Computed values

Formula	Space group	Case	Functional	Remark	Change of the net moment by a vacancy [μB]
ThZr2N4	Pnma	neutral N vacancy	r2SCAN	-	0.57
LuVO3 perovskite	-	neutral Lu vacancy	r2SCAN	-	-3
Li3InN2	Ia-3	neutral In vacancy	r2SCAN	-	1
Mg2InN	P63/mmc	neutral In vacancy	r2SCAN	-	0.00
Pt2GaGeSe8	P2/m	neutral Se vacancy	r2SCAN+D4	-	0.00
Nd2Ge2O7	Fd-3m	neutral O vacancy	r2SCAN	4f moments left out	0.00
CaIn2O4	Fd-3m	neutral O vacancy	r2SCAN	-	0.00
Ca3CdS4	Pm-3m	neutral S vacancy	r2SCAN	-	0.00
MnFe6Al	Cmmm	neutral Fe vacancy	r2SCAN	-	-2.1
NbO(AsO4)	P4/n	neutral O vacancy	r2SCAN	-	0.00
ScNb3C3	I4132	neutral C vacancy	r2SCAN	-	0.00
Cd3Zn7Al4Se15	Cm	neutral Cd vacancy	r2SCAN	-	0.00
Cs4BeGa3Ti3O12(AsO4)	P1	neutral O vacancy	HSE06	-	0.00
Tl12Ru12O41	Imm2	neutral O vacancy	r2SCAN	-	-0.17
La4Zn2TaVO12	P-1	neutral Zn vacancy	r2SCAN+U	-	-2
Ti2W2AlC3	P-6m2	neutral Al vacancy	r2SCAN	-	0.00
Sr2MgCdAs2Se	R3m	neutral Se vacancy	r2SCAN	-	0.00
VAs2O5	C2/c	neutral As vacancy	r2SCAN+U	-	1
PbBi2Te7	P-3m1	neutral Bi vacancy	r2SCAN+rVV10	-	0.00
PdSe	P42/m	neutral Se vacancy	r2SCAN	-	0.00
Sm2Ge2O7	P41212	neutral O vacancy	r2SCAN	4f moments left out	0.00
Ag2CuAsO4	P1	neutral O vacancy	r2SCAN	-	0.00
Pd5Pb3	Pmmn	neutral Pd vacancy	r2SCAN	-	0.00
Hg4Ti6Ta4O25	P2	neutral O vacancy	r2SCAN+U	-	0.00